Computed values

Calculations on Mo4SSe3Te4 (Cm) (external pressure of 2 GPa) with r²SCAN+rVV10 yield a calculated smallest direct gap of 1.087 eV.